First-principles data

OsRbCsO4 [I-4], (100) surface plane, 13.2 Å thick film by HSEsol+SOC -> conduction band minimum below the vacuum level 2.63 eV
Ba5Sb4 [Cmce], (001) surface plane, 18.0 Å thick film by LDA -> conduction band minimum below the vacuum level 1.47 eV
NiCs2Cl5 [I4mm], (100) surface plane, 10.8 Å thick film by HSE06 -> conduction band minimum below the vacuum level 5.65 eV
ceria (CeO2) [Fm-3m], (111) surface plane, 12.5 Å thick film by HSE06 -> conduction band minimum below the vacuum level 3.66 eV; vs experimental value: CeO2 (Fm-3m): electron affinity = 4 eV (from conduction band minimum versus vacuum)
VTiO4 [C2221], (110) surface plane, 9.2 Å thick film by r2SCAN (remark: doubtful: the cells may differ in a second way, such as a distortion that only some of them made, so their differences needn't come from the stated change) -> conduction band minimum below the vacuum level 4.88 eV
Al2GaAsSb2 [Cm], (010) surface plane, 4.2 Å thick film by N12 -> conduction band minimum below the vacuum level 3.40 eV
AgLaSrSTe2 [Cmcm], (010) surface plane, 7.2 Å thick film by PBEsol -> conduction band minimum below the vacuum level 2.96 eV
Sr2HfTe4 [Pbam], (010) surface, 19.7 Å film by PBEsol -> conduction band minimum below the vacuum level 3.84 eV
La2NSeF [C2/m], (010) surface plane, 8.1 Å thick film by r2SCAN -> conduction band minimum below the vacuum level 1.84 eV
NaHgSe [C2/m], (010) surface, 8.0 Å film by r2SCAN -> conduction band minimum below the vacuum level 3.10 eV
SnZn2SiN4 [Pmn21], (110) surface plane, 8.4 Å thick film by HSE06 -> conduction band minimum below the vacuum level 3.47 eV
SnPb2S3 [Immm], (001) surface plane, 12.4 Å thick film by r2SCAN -> conduction band minimum below the vacuum level 3.00 eV
ZrHfS2Se2, 2D form by r2SCAN+D3(BJ)-ATM -> conduction band minimum below the vacuum level 5.05 eV
AgScTe2 [P-421m], (001) surface plane, 9.1 Å thick film by mBEEF -> conduction band minimum below the vacuum level 4.21 eV
TiCaF6, (001) slab, ca. 8 Å thick by PBEsol -> conduction band minimum below the vacuum level 4.67 eV
Pb6Se5Te [P-3m1], (10-10) surface plane, 11.3 Å thick film by r2SCAN -> conduction band minimum below the vacuum level 4.01 eV
Mg2NiO3 [P-3m1], (11-20) surface, 7.5 Å film by r2SCAN -> conduction band minimum below the vacuum level 3.47 eV
TiK2F5 [Immm], (100) surface plane, 9.9 Å thick film by r2SCAN -> conduction band minimum below the vacuum level 1.65 eV
HgNaF3 [R3c], (11-20) surface plane, 5.9 Å thick film by r2SCAN -> conduction band minimum below the vacuum level 4.60 eV
MgCdSSe [Cm], (010) surface, 4.2 Å film by r2SCAN -> conduction band minimum below the vacuum level 3.34 eV
ZnIn2SnSb4 [I-42m], (100) surface, 6.4 Å film by LDA -> conduction band minimum below the vacuum level 4.66 eV
MgCd2ZnS4 [R3m], (11-20) surface, 6.0 Å film by r2SCAN -> conduction band minimum below the vacuum level 3.59 eV
zircon-type VScO4, (110) surface plane, 7.2 Å thick film by BLYP -> conduction band minimum below the vacuum level 4.73 eV
CrUO4 [P21/c], (001) surface plane, 5.3 Å thick film by r2SCAN (remark: doubtful) -> conduction band minimum below the vacuum level 3.39 eV